Simulation summary

Task: estimate the r²SCAN molecular dynamics result for the recoil ejection of HfF from the surface of amorphous HfO₂ with 2 F substituted for each O at 10.0 per nm², from the bare surface (outward-normal kick to the whole HfF group incl. shared ligands, 5 Hf-O, 2 Hf-F and 1 F-Hf bonds to the surface, Hf 3.97 Å below the highest atom, 1.19 nm² cell, 0 K) (remark: not checked against measurements; may be off, as the trajectory didn't conserve energy well; a learned potential made the glass).
Answer: residual outward E_trans of escaped HfF₂O (est., E_recoil = 21.07 eV) 0.07 eV